compound & case & functional & remark & initial-state In 1s binding-energy shift (relative to its element's mean in the defect-free film) [eV] & initial-state In 1s binding-energy shift (relative to the same atom without the defect) [eV] \\
\hline
amorphous InGaZnO4 with a low mass density of 5.53 g cm⁻³ & In atom (bonded to 6 O; 2.72 Å from the defect) at interstitial H (charge +1; as a hydroxyl; nearest metals Ga at 2.4 Å, In at 2.7 Å, Ga at 2.8 Å, Zn at 2.9 Å and Ga at 2.9 Å) & r2SCAN meta-GGA & not checked against measurements; a learned potential made the glass; without the cell's charged background, about 0.2 eV higher per unit of positive charge; with the core hole its sign may differ & 0.10 & 0.15 \\